DFT results

r2SCAN ΔSCF on r2SCAN+rVV10 geometries predicts that a Cl atom (bonded to Al, and to 2 Mo of the surface) of intact adsorbed AlMeCl2 on bare Mo(110) (coverage 0.89 per nm²) (remark: its lab check passed, but had no case like this; at best metastable, as a reacted form is lower) has a Cl 2p3/2 binding energy (referenced to the Fermi level, calibrated to one measured line) of 199.33 eV.